Calculated properties

When the neutral point defect V_Zn (site 2 of 3) in tetragonal La2CuZn4Al3 (P-4m2, No. 115) (30-atom supercell, referenced to the pure elements) is calculated with BLYP (remark: doubtful: it includes the strain energy of another functional's geometry), the ΔEf is 1.04 eV.

We ran DFT-HSE06 on the neutral point defect Ta_Mo (site 2 of 2) in monoclinic TaWMo2N4 (C2, No. 5) (24-atom supercell, referenced to the pure elements) (remark: doubtful: it includes the strain energy of another functional's geometry) and found that its ΔEf is -2.21 eV.

We ran DFT (LDA) on the neutral point defect V_Zn (site 1 of 4) in monoclinic Zr3PdZn8 (Cm, No. 8) (36-atom supercell, referenced to the pure elements) (remark: doubtful: it includes the strain energy of another functional's geometry) and found that its ΔEf is 1.59 eV.

We ran OFR2 on a neutral Sb vacancy in Sc2SbTe (R-3m) (28-atom cell, from the pure elements) (remark: doubtful: it includes the strain energy of another functional's geometry) and found that its ΔEf is 3.61 eV.

When a neutral Sn vacancy in BaMg6Sn2 (P4/mmm) (36-atom cell, from the pure elements) is calculated with DFT-PBEsol, the ΔEf is 1.50 eV.

We ran PET-MAD-S 1.6 (machine-learned potential) on the neutral point defect S_i in orthorhombic Y3AsS2 (Immm, No. 71) (30-atom supercell, referenced to the pure elements) and found that its ΔEf is 1.09 eV.

When the neutral point defect V_Cu in tetragonal PtPd4Cu4 (I4/mmm, No. 139) (27-atom supercell, referenced to the pure elements) is calculated with PET-OMat-S (machine-learned potential), the ΔEf is 1.42 eV.

We ran DFT-r2SCAN on the neutral point defect Pd_Rh (site 2 of 2) in tetragonal Rh4PdAl5 (P4/mmm, No. 123) (40-atom supercell, referenced to the pure elements) and found that its ΔEf is 0.72 eV.

When the neutral point defect Cu_Hf in tetragonal HfCuAl5 (P4/mmm, No. 123) (28-atom supercell, referenced to the pure elements) is calculated with DFT-r2SCAN, the ΔEf is 1.46 eV.

We ran r2SCAN+rVV10 on the neutral point defect V_Mg (site 2 of 2) in monoclinic ordered Mg0.4Cd0.6Te (Cm, No. 8) (30-atom supercell, referenced to the pure elements) (remark: doubtful: it includes the strain energy of another functional's geometry) and found that its ΔEf is 4.18 eV.

When the neutral point defect Si_Co (site 2 of 2) in orthorhombic RuCo3Si8 (Fmmm, No. 69) (24-atom supercell, referenced to the pure elements) is calculated with DFT (LDA) (remark: doubtful: it includes the strain energy of another functional's geometry), the ΔEf is 1.83 eV.

When the neutral point defect O_i in trigonal Zr2O (P-3m1, No. 164) (27-atom supercell, O-rich conditions) is calculated with DFT-r2SCAN, the ΔEf is -5.82 eV.